Calculated properties

DFT-r2SCAN predicts that ordered Mg2PtIn0.5Al0.5 (P-6m2) has a Pt-5d N(EF) per eV per Pt atom of 0.14, an In-5s N(EF) per eV per In atom of 0.053, an In-5p N(EF) per eV per In atom of 0.60 and an Al-3p N(EF) per eV per Al atom of 0.58.

r²SCAN+rVV10 predicts that Rb3Ca2SnCl9 (P-3m1) has a mean Rb Bader volume of 32.6 Å3, a mean Ca Bader volume of 12.4 Å3, a mean Sn Bader volume of 20.5 Å3 and a mean Cl Bader volume of 36.2 Å3.